Compound & Symmetry & Case & Functional & Remark & Calculated smallest direct gap [eV] \\
\hline
monoclinic Pb$_2$Zr$_3$O$_8$ & C2/m & +1.5% biaxial strain in the (010) plane & MN12-SX & - & 4.789 \\
RbSc5Te8 & C2/m & +1% uniaxial strain along [100] & PBEsol & doubtful: the gap is so narrow that the bands may be crossed or inverted & 0.331 \\
monoclinic La$_2$Zr$_2$O$_7$ & C2/m & - & PBEsol & - & 4.208 \\
tetragonal Sc$_2$VAsO$_8$ & I-4 & -1% uniaxial strain along [001] & PBEsol & - & 2.562 \\